DFT results

According to AM05, the barium strontium indium nitride Ba3SrIn4N4 [I4mm, tetragonal] (remark: doubtful: it includes the strain energy of another functional's geometry) has an excess enthalpy over a mechanical mixture of P4/nmm SrInN and P4/nmm BaInN of 11.65 meV per atom.